Formula  Space group  Case  Method  Result  experiment
Mg2SnS4  Pnma  -  HSE06  cell volume per atom 21.8 A^3/atom  -
Nb₂Si  I4/mcm  (332)-oriented surface  r²SCAN  surface formation energy 2.56 J m-2  -
SbP₃O₉  Cc  -  r²SCAN  largest squared coupling factor of the longitudinal thickness mode 8.5 %; maximum longitudinal piezoelectric strain coefficient 10.7 pC/N; e33,max 0.84 C/m²; maximum e31,f 0.59 C/m²; maximum piezoelectric voltage constant g33 114.0 mV m/N; max. harvester FoM e31,f²/ε 3.5 GPa  -
Sc₆SbSe₅  C2/m  -  r²SCAN  heat of formation -1.68 eV/atom  -
ilmenite-type MgSnO3  R-3  -  r²SCAN  r2SCAN-BTE κl ∥ a at 300 K 14.05 W m-1 K-1; lattice thermal cond. κ_latt ∥ b (T = 300 K, r2SCAN, Boltzmann eq.) 14.05 W m-1 K-1; lattice thermal conductivity along the c axis at 300 K (BTE, r2SCAN) 13.12 W m-1 K-1; phonon mean free path at 50% cumulative lattice thermal conductivity at 300 K (BTE, r2SCAN) 93.4 nm; κL (avg., isotopically pure, 300 K, r2SCAN-BTE) 14.07 W m-1 K-1; r2SCAN BTE 4ph share of heat-carrying phonon scattering at T = 300 K 3.5 %  MgSnO3 (phase not stated): thermal conductivity = 0.0761 W/(cm K) (317.3 K, bulk density 5.18 g/cm3, water absorption 0.26%)
Heusler Co₂NbAl  Fm3̄m  (110)-oriented surface  r²SCAN  work function Φ 4.45 eV  -
Fe₃Pd₈  C2/m  -  r²SCAN, from the optical spectrum  Drude plasma energy ħω_p 4.64 eV  -
Mg₂P₂Se₆  R3̄  -  r²SCAN+rVV10  strongest IR peak position 215 1/cm; maximum IR mode intensity 663 km/mol per formula unit; total IR intensity per unit volume 9.94 km/mol per Å³; relative contribution of the strongest band to the total infrared intensity 56 %; highest Γ-point phonon frequency without LO–TO splitting 495 1/cm  -
spinel ZFO  Fd3̄m  -  HSE06  magnetic moment 1.43 μ_B/atom  -
HfSb  Cmcm  -  vdW-DF-cx  density 11.16 g cm⁻³; energy above the lowest-energy combination of other phases 13 meV/atom; electronic density of states at the Fermi level N(EF) 0.57 per eV per atom  -
La₂YIr  Pnma  wavelength: 633, thickness: 10  PBEsol, for the best-conducting or the mean polarisation  lowest plasmon energy (best-conducting or mean polarization) 11.10 eV  -
HfZn₃  Cmcm  spin-restricted  r²SCAN+rVV10  computed energy gap 0.00 eV  -